Computed values

We ran SevenNet-0 (machine-learned potential) on Fe1 P1 Pd1 Pt4 (P4/mmm) and found that its average volume per atom is 15.1 Å^3/atom.

We ran DFT-PBEsol on Al4 Co1 Ni2 Ru1 (Amm2) and found that its total magnetic moment per atom is 0.05 μ_B/atom.

We ran MACE-MPA-0 (machine-learned potential) on Cu3 O4 Sn1 (Pc) (remark: doubtful: it relaxed to a cell whose proportions differ from the given one's by over 8%) and found that its arithmetic mean of the Voigt and Reuss shear moduli is 19.44 GPa, its Young's modulus E in the Hill approximation is 53.15 GPa, its highest Γ-point phonon frequency of the simulation cell is 533.4 1/cm, its E − E(I$\bar{4}$2m ordering) is 22.20 meV/atom, its Hill-averaged Poisson ratio is 0.367 and its longitudinal wave speed c$_{L}$ in a polycrystal is 3.926 km/s.

When Fe5 Ni1 Rh4 (P3m1) is calculated with PET-OMat-S (machine-learned potential) (remark: without LO-TO splitting), the top zone-centre optical mode is 282 1/cm.

When CsCrAs2S7 (C2) is calculated with HISS (remark: not the ground state), the total magnetic moment per atom is 0.27 μ_B/atom.

We ran rev-vdW-DF2 on O4 S3 Te1 Ti4 (I4mm) (remark: doubtful: the gap is so narrow that the bands may be inverted) and found that its orientationally averaged effective hole mass (harmonic average) is 0.466 m0.

We ran hybrid DFT (HSE06) on CuAg3Mo2Te8 (F222) and found that its calculated lowest direct bandgap is 0.594 eV.

When Co3 Fe2 Re3 (Pm) is calculated with hybrid DFT (HSE06), the total magnetic moment per atom is 0.59 μ_B/atom.

We ran hybrid DFT (HSE06) on Pt3 V2 Zn1 (P4/mmm) (remark: doubtful: it includes the strain energy of another functional's geometry) and found that its heat of formation is -0.68 eV per atom.

We ran BLYP on O5 Ti1 Zr4 (C2/m) and found that its calculated E$_{gap}$ is 0.00 eV.

We ran OFR2 on As2 B5 N2 P1 (R3m) (remark: doubtful: it includes the strain energy of another functional's geometry) and found that its heat of formation is -0.10 eV per atom.

We ran DFT-PBEsol on MnNi6Zn (P-6m2) (-2.4% uniaxial strain along [1-100]) and found that its total magnetic moment per atom is 0.69 μ_B/atom.

When As1 S1 U1 (I4/mmm) is calculated with DFT-PBEsol, the heat of formation is -1.10 eV per atom.

When As1 K1 Rb2 (P6$_{3}$/mmc) (biaxially strained by -0.5% in the (0001) plane) is calculated with DFT (r2SCAN), the average volume per atom is 40.4 Å^3/atom.

When Al1 Co2 Ti1 (P4/mmm) is calculated with DFT-PBEsol, the electronic density of states near the Fermi level (within about 0.2 eV) is 0.710 states/eV per atom and the mean carrier speed at the Fermi energy is 2.818 10⁵ m/s.

When Ir2 Si2 U1 (I4/mmm) is calculated with HISS, the electronic density of states near the Fermi level (within about 0.4 eV) is 0.284 states/eV per atom and the highest spin moment of any atom is 2.010 μB. In experiments on Ir2 Si2 U1 (CaBe2Ge2 type, P4/nmm), the ordered moment is 0.1 μB (for U, neutron diffraction).

We ran SevenNet-l3i5 (machine-learned potential) on Sc4P3S (Cmmm) and found that its average volume per atom is 18.6 Å^3/atom.

We ran DFT-PBEsol on C4 Hf1 Si4 Sn1 (Cm) and found that its calculated E$_{gap}$ is 0.00 eV.

When C$_{2}$H$_{12}$F$_{6}$N$_{6}$Ti (C2/m) is calculated with r2SCAN+D3(BJ), the unit-cell edge length a is 12.84 angstrom, the unit-cell parameter b is 7.343 angstrom, the lattice constant c is 5.962 angstrom, the volumetric mass density is 1.835 g/cm³, the average nearest-neighbor distance is 1.254 angstrom and the angle β between the conventional lattice vectors a and c is 114.8 °.

When Al3 Ga3 In1 Sb7 (R3m) is calculated with PET-OMAD-S (machine-learned potential), the heat of formation is -0.11 eV per atom.

We ran rVV10 on Ar (Fm-3m) (at 4.5 GPa) and found that its average volume per atom is 25.2 Å^3/atom.

When RbKGe2H6 (Pm) is calculated with DFT (r2SCAN), the arithmetic mean of the Voigt and Reuss shear moduli is 7.47 GPa, the Young's modulus E in the Hill approximation is 18.65 GPa, the Hill-averaged Poisson ratio is 0.247, the longitudinal wave speed c$_{L}$ in a polycrystal is 2.950 km/s and the polycrystalline transverse sound velocity is 1.708 km/s.

We ran rev-vdW-DF2 on Hf4 Mo1 (Fmmm) (remark: doubtful: it includes the strain energy of another functional's geometry) and found that its heat of formation is 0.11 eV per atom.

When Zr5CdPb3 (P63/mcm) (+0.5% biaxial strain in the (0001) plane) is calculated with DFT-PBEsol, the calculated E$_{gap}$ is 0.00 eV.